{"compound": "Ni11CuIn2AlTe2", "space_group": "I4mm", "method": "r²SCAN", "G [GPa]": 54, "E-modulus [GPa]": 142}
{"compound": "Cu8Al", "space_group": "P-31m", "method": "r²SCAN", "G [GPa]": 50, "E-modulus [GPa]": 136}
{"compound": "monoclinic Al2 Mg1 O4", "space_group": "P21/m, monoclinic", "method": "HSE", "computed bandgap energy [eV]": 6.08}
{"compound": "orthorhombic Pt1 Si6 Y2", "space_group": "Cmce, orthorhombic", "system": "(113) surface", "method": "r²SCAN", "surface energy γ [J/m²]": 1.51}
{"compound": "tetragonal Bi2 O1 Sr4", "space_group": "I4mm, tetragonal", "method": "HSE", "computed bandgap energy [eV]": 1.43}
{"compound": "rhombohedral C2 La1 N2 Zr3", "space_group": "R-3m, rhombohedral", "system": "(01-15) surface", "method": "r²SCAN", "surface energy γ [J/m²]": 1.49}
{"compound": "rhombohedral Ag3 Ba4 Si20", "space_group": "R3c, rhombohedral", "method": "r²SCAN", "E_form [eV atom⁻¹]": -0.19}
{"compound": "triclinic Ag1 Cl31 Re8 Se8 Te8", "space_group": "P1, triclinic", "method": "HSE06+D3", "computed band gap including spin-orbit coupling [eV]": 2.06, "density ρ [g/cm3]": 4.94, "formation energy ΔE_cp relative to the most competing phases [meV atom⁻¹]": 15}
{"compound": "UCo2Ni3", "space_group": "R3m", "system": "dilute Cu solute", "method": "r²SCAN", "Cu solution enthalpy [eV]": -0.13, "enthalpy of solution of Cu at saturation [eV]": -0.08, "misfit volume of Cu [Å³]": 0.5, "ΔH_sol(saturation) − ΔH_sol(elemental reference) [eV]": 0.05}
{"compound": "trigonal C6 Ca1 Na1 Si1 Zn1", "space_group": "P3m1, trigonal", "method": "r²SCAN", "total magnetic moment per atom [μB/atom]": 0.00}
{"compound": "monoclinic B1 C1 Ca1 O6 Y1", "space_group": "P2/c, monoclinic", "method": "r²SCAN", "G [GPa]": 35, "E-modulus [GPa]": 93}
{"compound": "trigonal Ac3 O4", "space_group": "P-3m1, trigonal", "method": "GGA-PBEsol", "density ρ [g/cm3]": 8.79, "formation energy ΔE_cp relative to the most competing phases [meV atom⁻¹]": 28, "DOS at E_F [per eV per atom]": 0.13}
{"compound": "monoclinic Hf3 O8 Sn1", "space_group": "C2/c, monoclinic", "method": "HSE", "computed smallest direct band-gap energy E_g,dir [eV]": 5.90, "computed band gap including spin-orbit coupling [eV]": 5.81}
{"compound": "orthorhombic Ca2 N3 Pa1", "space_group": "Cmcm, orthorhombic", "method": "HSE", "computed smallest direct band-gap energy E_g,dir [eV]": 1.85, "computed band gap including spin-orbit coupling [eV]": 1.71}
{"compound": "trigonal Al2 Co1 V9", "space_group": "P-3c1, trigonal", "method": "r²SCAN", "remark": "the magnetic order is undecided", "total magnetic moment per atom [μB/atom]": 0.06}
{"compound": "Ta5O11Cl2", "space_group": "Amm2", "method": "r²SCAN+D4", "density ρ [g/cm3]": 6.80, "formation energy ΔE_cp relative to the most competing phases [meV atom⁻¹]": 58, "DOS at E_F [per eV per atom]": 0.18}